Simulation summary

With OFR2, we obtain for Hf6CrSnPb (P-6) an average DOS within approximately ±0.4 eV of the Fermi level of 0.836 states/eV per atom and an energy relative to the composition-weighted average of Hf6CrSn2 and Hf6CrPb2 in their P-62m forms of -0.304 meV atom⁻¹.
Calculations on GeSi4C (Imm2, #44) with r²SCAN yield an average DOS within approximately ±0.4 eV of the Fermi level of 0.030 states/eV per atom.
Calculations on a neutral indium vacancy defect in ScTi2InC (P4/mmm, #123) (30-site supercell) with r²SCAN yield an average DOS within approximately ±0.4 eV of the Fermi level of 0.790 states/eV per atom.
With rev-vdW-DF2, we obtain for a neutral zirconium vacancy defect (next to 4 C and 2 N) in HfZr3CN3 (P4mm, #99) (32-site supercell) an average DOS within approximately ±0.4 eV of the Fermi level of 0.230 states/eV per atom.
Calculations on a nickel dopant on a cadmium site in cadmium oxide (Fm-3m, #225) (on 1 of 16 sublattice sites) with MS1 yield an average DOS within approximately ±0.4 eV of the Fermi level of 0.223 states/eV per atom, a spin polarisation near the Fermi level of 16.28 %, a total spin magnetic moment of the cell of 1.991 μB and a max. atomic spin moment ms of 1.676 μB.
Calculations on a neutral magnesium vacancy defect (next to 2 Ga and 10 Mg) in Mg14GaSn (P-6m2, #187) (32-site supercell) with r²SCAN yield an average DOS within approximately ±0.4 eV of the Fermi level of 0.391 states/eV per atom.
Calculations on CaY3Bi4 (P2/c) with r2SCAN+SOC yield an average DOS within approximately ±0.4 eV of the Fermi level of 0.311 states/eV per atom.
With PBEsol, we obtain for Pd3Au3Ag3In5Sn (R3) an average DOS within approximately ±0.4 eV of the Fermi level of 0.360 states/eV per atom.
With PBEsol, we obtain for In substituting for Ge (site 2 of 3) in La2PdAu3Ge4 (P-4m2) (1 in 16) an average DOS within approximately ±0.4 eV of the Fermi level of 0.439 states/eV per atom.
Calculations on a neutral tellurium-on-platinum antisite (next to 3 S and 3 Se) in Pt3S2Se2Te2 (P3m1, #156) (36-site supercell) with r2SCAN+D3(BJ) yield an average DOS within approximately ±0.4 eV of the Fermi level of 0.281 states/eV per atom.
With AM05, we obtain for ZrNi2Si2 (I4/mmm) an average DOS within approximately ±0.4 eV of the Fermi level of 0.607 states/eV per atom.
Calculations on a bismuth dopant on a germanium site (site 2 of 3) in Ca2Pt3PdGe4 (C222, #21) (on 1 of 12 sublattice sites) with PBEsol yield an average DOS within approximately ±0.4 eV of the Fermi level of 0.484 states/eV per atom.
With HSE12s, we obtain for Ca substituting for Y (next to 2 Al and 6 Zn) in Y4Zn3Al (Pmmm) (1 in 16) an average DOS within approximately ±0.4 eV of the Fermi level of 0.596 states/eV per atom.
With r2SCAN+D3(BJ), we obtain for an arsenic dopant on a sulfur site (next to 3 W) in TaWS2Se2 (R3m, #160) (x_As = 25%) an average DOS within approximately ±0.4 eV of the Fermi level of 0.524 states/eV per atom.
With HSE06, we obtain for a neutral iridium-on-tantalum antisite (12-fold site) in Ta7Ir (Pm-3, #200) (32-site supercell) an average DOS within approximately ±0.4 eV of the Fermi level of 0.544 states/eV per atom.
With HSE12, we obtain for L10 NiFe (remark: doubtful: it relaxed to a cell whose proportions differ from the given one's by over 8%) an average DOS within approximately ±0.4 eV of the Fermi level of 0.245 states/eV per atom, a spin polarisation near the Fermi level of -16.73 % and a max. atomic spin moment ms of 3.508 μB. When Fe0.5Ni0.5 (alloy, Fm-3m) is measured, the ordered moment is 2.6 μB (for Fe, neutron diffraction and magnetometry).